Simulation summary

Crystal & Case & Theory & Remark & Result \\
\hline
amorphous In-Zn-O with In:Zn = 1:1 & In atom (bonded to 6 O; 2.50 Å from the defect) at interstitial H (charge +1; as a hydroxyl; nearest metals Zn at 2.4 Å, In at 2.5 Å, Zn at 2.6 Å, In at 2.6 Å and In at 2.7 Å) & HSE06 on r²SCAN geometries & such values missed their lab check, which had only other elements; a learned potential made the glass & quadrupole coupling C_Q of ¹¹⁵In 116 MHz \\
amorphous Ga-Zn-O with Ga:Zn = 1:1 & Zn atom (bonded to 5 O; 3.25 Å from the defect) at an O vacancy holding one H (charge -1; as H on metal; the missing O was bonded to 2 Ga and 2 Zn; nearest metals Zn at 1.9 Å, Ga at 2.1 Å, Ga at 2.1 Å, Zn at 2.2 Å and Zn at 3.2 Å) & LAK on r²SCAN geometries & such values missed their lab check; a learned potential made the glass; metals trap two of the electrons, and in HSE06 such forms are almost never as stable as charge +1 & quadrupole coupling C_Q of ⁶⁷Zn -15.9 MHz \\